{"formula": "La-Pd-Ga compound LaPd2Ga", "sg": "R-3m", "xc": "PBEsol", "formation energy [eV/atom]": -0.8}
{"formula": "Ti-Pd compound Ti3Pd5", "sg": "P4/mmm", "case": "cadmium atom occupying a titanium lattice site (next to 10 Pd and 4 Ti), 1 out of 12", "xc": "r2SCAN", "lattice constant a [Å]": 3.286, "lattice constant c [Å]": 11.46, "mean distance from the doped site to its 14 nearest neighbours [Å]": 2.960, "change in volume per atom [%]": 0.740}
{"formula": "MnIr5", "sg": "Cmmm", "case": "(010) surface, 11.4 Å film", "xc": "PBEsol", "mean distance to the nearest neighbour [Å]": 2.601, "distance between the film's outermost nuclei [Å]": 9.237, "shortest distance between two atoms [Å]": 2.560}
{"formula": "Y2MnSnO6", "sg": "R3", "case": "neutral O vacancy (site 2 of 2), 40-atom cell", "xc": "DD-r²SCANH", "theoretical widest gap near the Fermi level [eV]": 3.362, "theoretical gap between filled and empty levels [eV]": 3.362, "net spin moment of the cell [μB]": 20, "largest spin moment on one atom [μB]": 4.584}